First-principles data

* Hf5ZrN6 [P-62m], (10-10) surface, 9.5 Å film: PBE WF 3.98 eV
* β-NiS, (11-20) surface, 18.8 Å thick film: PBE WF 5.14 eV
* TiPtSi [No. 62], (010) surface, 5.7 Å thick film: HSE06 WF 4.58 eV
* Zr2CN [No. 12], (010) surface, 6.6 Å thick film: RPBE WF 2.50 eV
* CdO [Fm-3m], (001) surface, 14.1 Å film: LDA (remark: doubtful) WF 5.30 eV
* Ta2Nb3WC6 [No. 12], (100) surface, 9.4 Å thick film: PBE WF 4.17 eV
* WAl5 [No. 182], (10-10) surface, 4.2 Å thick film: PBE WF 4.47 eV
* PdCd3 [No. 221], (111) surface, 9.6 Å thick film: vdW-DF-cx WF 4.30 eV
* ordered Zr0.5Ti0.5Si [No. 31], (100) surface, 7.5 Å thick film: AM05 WF 3.69 eV
* ordered Ta0.5Nb0.5SSe, sheet: PBE WF 4.94 eV
* NbNiSi [No. 216], (110) surface, 4.0 Å thick film: PBEsol WF 4.40 eV
* TiVO4 [Pmn21], (010) surface, 11.1 Å film: PBE WF 4.90 eV